First-principles data

A silver-for-silicon substitution in 4H-SiC (P6₃mc) (4H polytype, charge -1, spin 1, on the hexagonal site of Si, about C3v symmetry, nucleus: Ag with 4 C at 2.13 to 2.15 Å, part of the defect, 2.14 Å from the atom with the most spin) was studied in HSE06 (remark: transition-metal guests' couplings missed their lab check; the orbital term is left out, and may be large), where its (A∥ − A_iso)/2 for ¹⁰⁷Ag equals 11.1 MHz.